Calculated properties

calcium copper ruthenate (space group Im-3), double counting: fixed, kelvin: 600 by r2SCAN+DMFT at 600 K with a fixed double counting -> magnetic-ion share of the DMFT DOS at the gap edge where that share is smaller (0 if gapless or if a wide band sets the gap) 0.00 %
LuVO3 (space group Pnma), double counting: following, kelvin: 600 by r2SCAN+DMFT at 600 K -> magnetic-ion share of the DMFT DOS at the gap edge where that share is smaller (0 if gapless or if a wide band sets the gap) 84 %